compound, case, method, remark, ΔG(separated reactants → Si-O cleavage TS3) at 25 °C [kJ mol⁻¹]
the aqueous cleavage of the Si-O bond of SiF3-OTi(OH)3 (a cluster model of a silicate of Ti) by water, "3 further explicit waters, in pure water, associative path", ωB97M-V/C-PCM//B3LYP-D4, "this method missed its lab check; the vibrations don't confirm a saddle; includes the metal's uptake of water; the metal may hold too few waters; forms with a further bridge, which can be much lower, were left out", 38.7